When Tl$_2$BI$_6$ (space group I$\bar{4}$2m) is calculated with DFT (r2SCAN), the volume is 44 Å³ per atom.
When stannous tungstate (space group P2$_1$3) is calculated with r2SCANh, the net moment is 0.0 μB per atom.
We ran r2SCAN+rVV10 on LaMnPO (space group P4/nmm) and found that its volume is 18 Å³ per atom.
When YFe6Ga6 (space group Immm) is calculated with DFT (r2SCAN), the calculated band gap is 0.0 eV.
When defect chalcopyrite ZnGa2S4 (space group I-4) is calculated with DFT (r2SCAN), the energy of formation is -0.9 eV per atom.
When wurtzite HgS (space group P63mc) is calculated with DFT (r2SCAN), the energy of formation is -0.2 eV per atom. In experiments on HgS (P3121), the formation enthalpy is -58.16 kJ/mol (298 K, red form).
When AuTe2Br (space group #63) is calculated with r2SCAN+D4, the volume is 31 Å³ per atom.
When TlAgF$_6$ (thallium silver fluoride) (space group P$\bar{1}$) is calculated with r2SCAN, for its lowest face, the surface energy is 0.17 J/m² and the ionisation energy of the face is 9.79 eV.
When MnVO$_4$ (manganese vanadium oxide) (space group I4$_1$md) is calculated with DFT (r2SCAN), the largest atomic moment is 2.62 μB.
When Fe2O3 (space group Cmc21) is calculated with hybrid DFT (HSE06), the largest atomic moment is 3.66 μB, the magnetisation is 0.00 T and the lead of parallel spins over the best other order is -332 meV per magnetic atom. Experiment gives Fe2O3 (maghemite (γ)) a saturation magnetisation of 0.528 T. Experiment gives Fe2O3 (α, R-3c) an ordered moment of 4.9 μB (for Fe, 4.2 K).
When BaSi$_5$PN$_9$ (space group Cm) (gap: G0W0, wavelength: 589, thickness: 500) is calculated with r2SCAN with independent particles and G0W0's gap, where absorption reaches 1 per μm (remark: by direct transitions alone, 0.44 eV above the indirect gap), the photon energy at which absorption reaches 1 per μm is 6.47 eV.
We ran DFT (r2SCAN) on Ni$_4$Zn$_3$B$_2$ (nickel zinc boride) (space group C2/m) and found that its volume is 10 Å³ per atom.
We ran DFT (r2SCAN) on NaTiO$_2$ (sodium titanium oxide) (space group I4$_1$/amd) and found that its density is 3.98 g/cm³ and its cohesive energy is 5.44 eV/atom.
When the Li-Gd-Zn-Al compound LiGd$_6$ZnAl$_2$ (space group Cmm2) is calculated with DFT-PBE, the volume is 27 Å³ per atom.
When LiNiFeF6 (space group P42nm) is calculated with r2SCAN+U, the net moment is 0.3 μB per atom.
We ran DFT (r2SCAN) on Ba$_2$Cu$_2$Cd$_2$S$_5$ (barium copper cadmium sulfide) (space group C2/m) and found that its net moment is 0.0 μB per atom.